Q: What does r2SCAN+D3(BJ) give for SbOI3 in C2/m, no. 12?
A: The average Sb-site bond length (2 nearest neighbors) is 1.983 angstrom.

Q: What does r2SCAN give for ScSbS2 in C2/c, no. 15?
A: The average Sb-site bond length (2 nearest neighbors) is 2.704 angstrom.